Calculations on Al3NPAs (space group P3m1) (+0.5% biaxial strain in the (11-20) plane) with PET-OMAD-S (machine-learned potential) yield a ΔE vs. the undeformed cell of 0.444 meV atom⁻¹ and a half-trace of the in-plane stress tensor (compression negative) of 0.793 GPa.

Calculations on SrB2PtO6 (space group R-3) (at 2 GPa) with DFT (r2SCAN) (remark: without LO-TO splitting) yield a highest optical phonon frequency at Γ of 1288 cm⁻¹.

Calculations on Rb2LiOCl (space group #123) with DFT (r2SCAN) yield an E_f of -1.74 eV/atom.

Calculations on Ti2FeIr2PdAl2 (space group #115) (under biaxial strain of -2% in the (001) plane) with PBEsol+DMFT yield a highest long-lived on-site d-electron moment in the paramagnetic (PM) phase of 0.569 μB, a largest unscreened (instantaneous) d-shell local moment of 1.750 μB and a m*/m_band of 1.425.

With PET-OMat-S (machine-learned potential), we obtain for Pb6S3SeTe2 (space group #12) a frequency of the lowest Γ-point optical mode (negative values denote imaginary frequencies) of -26.58 cm⁻¹.

With DD-RSH-CAM, we obtain for Sn2ZrF8 (space group #12) (under biaxial strain of -2.4% in the (001) plane) a calculated direct gap E_g,dir of 6.734 eV.

Calculations on InSeH (space group #2) (same cell size and shape as AuSeH) with rVV10 yield a density of electronic states g(E) within roughly 0.2 eV on either side of the Fermi level of 0.359 states/eV per atom.

Calculations on ordered Ga0.5Al0.5As (space group #166) with DFT (LDA) yield a frequency of the lowest Γ-point optical mode (negative values denote imaginary frequencies) of 93.98 cm⁻¹.